First-principles data

Compound	Symmetry	System	Functional	Result
Ir3Mo	P6_3/mmc	Co_Ir, sublattice concentration 1/18	r2SCAN meta-GGA	density of states within about 0.4 eV of the Fermi energy 0.636 states/eV per atom
γ-molybdenum monocarbide	P-6m2	vanadium-on-molybdenum substitution, sublattice concentration 1/18	HSE06 hybrid DFT	density of states within about 0.4 eV of the Fermi energy 0.190 states/eV per atom
Al8NiSc2	P4/mmm	Zr_Sc, sublattice concentration 1/8	rev-vdW-DF2	density of states within about 0.4 eV of the Fermi energy 0.330 states/eV per atom
Ca4ScTe8Y3	R-3m	La_Y, sublattice concentration 1/6	optB88-vdW	density of states within about 0.4 eV of the Fermi energy 0.509 states/eV per atom
Zr4CuC2N	R-3m	neutral Cu vacancy, 32-atom cell	r2SCAN meta-GGA	density of states within about 0.4 eV of the Fermi energy 0.491 states/eV per atom
Cu2Sb-type manganese aluminum germanide	P4/nmm	Si_Al, sublattice concentration 1/8	mBEEF	density of states within about 0.4 eV of the Fermi energy 0.371 states/eV per atom; electron spin polarization in an energy window around EF 29.25 %; total spin moment per cell 19.47 μB; max. atomic spin moment ms 2.671 μB
CoIr7	Fm-3m	Ni_Co, sublattice concentration 1/4	r2SCAN meta-GGA	density of states within about 0.4 eV of the Fermi energy 0.868 states/eV per atom; electron spin polarization in an energy window around EF -6.44 %; total spin moment per cell 12.8 μB; max. atomic spin moment ms 2.265 μB
CdSn4Te5	I4/mmm	-	DFT (PBEsol)	density of states within about 0.4 eV of the Fermi energy 0.175 states/eV per atom